Computed values

We ran DFT-r2SCAN on Cd4TaNbO9 in P3c1 and found that its E_f is -2.14 eV atom⁻¹.

We ran LAK on LaPt2Ge2 in P4/nmm, #129 (remark: doubtful: it includes the strain energy of another functional's geometry) and found that its E_f is -1.01 eV atom⁻¹.